Computed values

* trigonal Mg2Sb2Te5 in P-3m1: rev-vdW-DF2 density 5.70 g/cm³, energy above competing phases 12 meV/atom
* trigonal Ba2In4AsP3 in P3m1: r²SCAN+rVV10 density 5.30 g/cm³, energy above competing phases 10 meV/atom, cohesive energy 3.64 eV/atom
* orthorhombic yttrium tungstate (Y2W3O12) in Pba2: r2SCAN density 5.36 g/cm³, energy above competing phases 20 meV/atom, cohesive energy 6.74 eV/atom; vs lab value: Y2W3O12 (Pbcn): density 4.4 g/cm³
* rhombohedral Ba2Ge4Te3Se7 in R32: r²SCAN+rVV10 density 5.01 g/cm³, energy above competing phases 48 meV/atom, cohesive energy 3.70 eV/atom
* rhombohedral Re2B3 in R-3m: r²SCAN+rVV10 density 14.02 g/cm³, energy above competing phases 148 meV/atom, cohesive energy 7.26 eV/atom, states at Fermi level 0.37 per eV per atom
* tetragonal Zn2GaTaN4 in I-4: r2SCAN density 7.41 g/cm³, energy above competing phases 9 meV/atom, cohesive energy 4.76 eV/atom
* tetragonal K2MgZnH2F4 in I4/mmm: r²SCAN+rVV10 density 3.20 g/cm³, cohesive energy 3.64 eV/atom
* Ca2Cu3Zn8Al6 in P-1: r2SCAN density 5.33 g/cm³, cohesive energy 2.86 eV/atom, states at Fermi level 0.199 per eV per atom
* LiCu2Si in Fm-3m: PBEsol density 5.88 g/cm³, energy above competing phases -6 meV/atom, states at Fermi level 0.22 per eV per atom
* tetragonal DyYbMg4Cd2 in P-4m2: r2SCAN density 5.84 g/cm³, energy above competing phases 9 meV/atom, states at Fermi level 0.37 per eV per atom
* orthorhombic LiSn2N3 in Cmc21: r2SCAN density 5.62 g/cm³, energy above competing phases 37 meV/atom, cohesive energy 3.85 eV/atom
* monoclinic NaPb2LaSnSe5 in Cm: SCAN density 6.33 g/cm³
* hexagonal CaY3Si8 in P6/mmm: PBEsol density 3.91 g/cm³, energy above competing phases 72 meV/atom, states at Fermi level 0.55 per eV per atom
* graftonite-type iron(II) orthophosphate: r²SCAN+U density 3.92 g/cm³, energy above competing phases 15 meV/atom; vs lab value: Fe3(PO4)2 (sarcopside, P21/c): density 3.94 g/cm³ (calculated from X-ray cell)
* cubic LiNi2O4 in P4332: r²SCAN+U density 4.82 g/cm³, energy above competing phases -11 meV/atom
* monoclinic Cs12Cu5V6O24 in C2/m: r²SCAN+U density 3.96 g/cm³, energy above competing phases 42 meV/atom